| Formula | Space group | Case | Functional | Result |
|---|---|---|---|---|
| Ag5Sc4Zr | P4/mmm, no. 123 | - | r2SCAN meta-GGA | unit-cell parameter a 3.401 Å; c lattice constant 17.25 Å; D_calc 6.744 g/cm³; mean nearest-neighbour (NN) spacing 2.950 Å |
| C2H6Se6 | P21/c, no. 14 | - | r2SCAN+D3(BJ) | unit-cell parameter a 8.830 Å; lattice constant b 4.132 Å; c lattice constant 15.16 Å; D_calc 3.216 g/cm³; mean nearest-neighbour (NN) spacing 1.520 Å; β (conventional cell) 109.9 ° |
| CdPbAsSb | I212121 | - | r2SCAN meta-GGA | unit-cell parameter a 6.384 Å; lattice constant b 6.454 Å; c lattice constant 12.89 Å; D_calc 6.455 g/cm³; mean nearest-neighbour (NN) spacing 2.732 Å |
| InOPZn | Pmc21, no. 26 | uniaxial strain ε = -2.25% along [100] | r2SCAN meta-GGA | unit-cell parameter a 3.799 Å; lattice constant b 6.266 Å; c lattice constant 5.942 Å; D_calc 5.334 g/cm³; mean nearest-neighbour (NN) spacing 2.153 Å; shortest P–neighbor distance in the first coordination shell 2.286 Å |